Q: What does r²SCAN with half a core hole give for an O atom (neighbours Zn at 1.88 Å (which has 3 O), Zn at 1.89 Å (4 O), Zn at 2.08 Å (4 O), In at 2.17 Å (5 O)) in low-density amorphous InGaZnO₄ (5.24 g/cm³) (defect-free, quenched sample 1, 1 eV broadening, energy scale calibrated to ZnO's measured peak) (remark: not checked against measurements; a learned potential made the glass)?
A: The O K-edge XAS peak cross-section (1st of 3 peaks) is 1.16 Mb, the oxygen K-edge photoabsorption cross section at peak 2 of 3 is 1.04 Mb and the O K-edge absorption cross section at the 3rd of 3 peaks is 0.49 Mb.